DFT results

gas-phase reaction GaMe2(nBu) → GaMe2 + nBu; r²SCAN-D4//PBE0-D3(BJ) (remark: not checked against measurements); bond dissociation enthalpy at 298 K 275.4 kJ/mol